First-principles data

Task: estimate the r2SCAN result for Na₂LiAu (space group Cmme).
Answer: width of the hyperbolic energy window 0.00 eV, C* 4, color coordinate L* 92, a* value -1, color coordinate b* 4 and minimum plasma energy over polarizations 4.43 eV

Q: What does an independent-particle absorption spectrum (r2SCAN, shifted to HSE06's gap) give for Hg2Sb4O5Br4 (space group P21/c)?
A: The birefringence at 589 nm is 0.270, the refractive index at a wavelength of 589 nm is 2.25 and the calculated absorption onset relative to the band gap is 0.15 eV.

Task: estimate the r2SCAN result for LaMgZn₂ (space group P4/mmm).
Answer: density 5.66 g/cm3, cohesive energy 2.35 eV atom⁻¹ and DOS at E_F 0.652 per eV per atom

Q: What does r2SCAN+rVV10 give for Zr(SCN)₂S (space group P1)?
A: The ΔH_f is -0.38 eV atom⁻¹.

Task: estimate the r2SCAN result for Zr3C2 (space group P-3m1).
Answer: mean atomic volume 15.7 Å^3/atom

Q: What does r2SCAN give for TbSb (space group Fm-3m) (remark: 4f moments left out)?
A: The total magnetic moment per atom is 0.00 μB/atom.

Task: estimate the r2SCAN+rVV10 result for LiBeB₄N₅ (space group Cmcm).
Answer: total magnetic moment per atom 0.00 μB/atom

Task: estimate the HSE06 result for RhSCl (space group Pmmn).
Answer: calculated E_g 0.90 eV

Q: What does r2SCAN give for Ir2ZrSi (space group P63/mmc) (element: Zr)?
A: The average screening contribution to the Zr 3d5/2 shift is 0.28 eV.

Task: estimate the r2SCAN, for the best-conducting or the mean polarisation result for ZrTa₂AlC₂ (space group P6₃/mmc) (remark: above a zero of ε1 at 0.96 eV that is too damped to count).
Answer: energy ħω_pl of the lowest plasma resonance (highest-conductivity or mean polarisation) 21.45 eV

Task: estimate the r2SCAN result for ZrRuSi₃ (space group I4mm).
Answer: density 5.78 g/cm3, cohesive energy 5.69 eV atom⁻¹ and DOS at E_F 0.478 per eV per atom

Q: What does r2SCAN+D4 give for AuHS (space group C2/m)?
A: The ε_s is 5.9.